First-principles data

## NiCo₂AgF₈ [Cmmm, #65]
DFT-PBEsol results
remark: not the ground state; without LO-TO splitting
maximum zone-center phonon frequency (no LO-TO splitting): 464 cm-1

## half-Heusler CoNbGe
DFT-PBEsol results
remark: without LO-TO splitting
maximum zone-center phonon frequency (no LO-TO splitting): 283 cm-1

## SnPbSSe [P2₁/m, #11]
DFT-PBEsol results
remark: without LO-TO splitting
maximum zone-center phonon frequency (no LO-TO splitting): 186 cm-1

## RhLaMgGe₂ [I-4m2, #119]
DFT-PBEsol results
remark: without LO-TO splitting
maximum zone-center phonon frequency (no LO-TO splitting): 308 cm-1

## PdNiZnIn [F-43m]
MACE-MPA-0 (machine-learned potential) results
remark: without LO-TO splitting
maximum zone-center phonon frequency (no LO-TO splitting): 171 cm-1

## GaZnAu₂La [I-4m2, #119]
PET-OMat-S (machine-learned potential) results
remark: doubtful: it relaxed to a cell whose proportions differ from the given one's by over 8%; without LO-TO splitting
maximum zone-center phonon frequency (no LO-TO splitting): 156 cm-1

## BeZn4S5 [R3m]
DFT-PBEsol results
remark: without LO-TO splitting
maximum zone-center phonon frequency (no LO-TO splitting): 595 cm-1

## Ga₂Mo₃VC₂ [P3m1, #156]
DFT-PBEsol results
remark: without LO-TO splitting
maximum zone-center phonon frequency (no LO-TO splitting): 670 cm-1

## WTa₁₁ [Cmmm, #65]
DFT-PBEsol results
remark: without LO-TO splitting
maximum zone-center phonon frequency (no LO-TO splitting): 175 cm-1

## Ba₄SbTe₂Cl [I4/mmm, #139]
MACE-MPA-0 (machine-learned potential) results
remark: without LO-TO splitting
maximum zone-center phonon frequency (no LO-TO splitting): 113 cm-1

## WNb₄Si₃ [I4/mcm, #140]
DFT-PBEsol results
remark: without LO-TO splitting
maximum zone-center phonon frequency (no LO-TO splitting): 422 cm-1

## AuLaSi [P-6m2, #187]
PET-OMat-S (machine-learned potential) results
remark: without LO-TO splitting
maximum zone-center phonon frequency (no LO-TO splitting): 275 cm-1

## La₃NPSb [P2₁/m, #11]
SevenNet-l3i5 (machine-learned potential) results
remark: without LO-TO splitting
maximum zone-center phonon frequency (no LO-TO splitting): 514 cm-1

## Ag₃Co₅ [Imm2, #44]
SevenNet-0 (machine-learned potential) results
remark: without LO-TO splitting
maximum zone-center phonon frequency (no LO-TO splitting): 223 cm-1

## Pd₃Mg₂Sb [P-3m1, #164]
DFT-PBEsol results
remark: without LO-TO splitting
maximum zone-center phonon frequency (no LO-TO splitting): 266 cm-1

## Mn3Co7 [P4/mmm]
DFT-PBEsol results
remark: not the ground state; doubtful; without LO-TO splitting
maximum zone-center phonon frequency (no LO-TO splitting): 302 cm-1

## Cu₂GeO₃ [Cc, #9]
MACE-MPA-0 (machine-learned potential) results
remark: without LO-TO splitting
maximum zone-center phonon frequency (no LO-TO splitting): 700 cm-1

## Mg2RhNiSb2 [Ibam]
DFT-PBEsol results
remark: without LO-TO splitting
maximum zone-center phonon frequency (no LO-TO splitting): 272 cm-1

## BaAu6Ge [R-3m]
MACE-MPA-0 (machine-learned potential) results
remark: without LO-TO splitting
maximum zone-center phonon frequency (no LO-TO splitting): 200 cm-1

## MoNbSe₃Te [Pmn2₁, #31]
rVV10 results
remark: without LO-TO splitting
maximum zone-center phonon frequency (no LO-TO splitting): 287 cm-1

## Sn₂NiPd [P-3m1, #164]
DFT-PBEsol results
remark: without LO-TO splitting
maximum zone-center phonon frequency (no LO-TO splitting): 246 cm-1

## VPd3 [Pm-3m]
PET-OMat-S (machine-learned potential) results
remark: without LO-TO splitting
maximum zone-center phonon frequency (no LO-TO splitting): 207 cm-1

## ordered PbCdS₁.₅Te₀.₅ [Cm, #8]
PET-MAD-S 1.6 (machine-learned potential) results
remark: without LO-TO splitting
maximum zone-center phonon frequency (no LO-TO splitting): 234 cm-1

## GaIn₂Ba [Amm2, #38]
DFT-PBEsol results
remark: without LO-TO splitting
maximum zone-center phonon frequency (no LO-TO splitting): 144 cm-1